MACE-MPA-0 (machine-learned potential) gives MoNbCN (C2/m) a formation enthalpy of -0.51 eV/atom.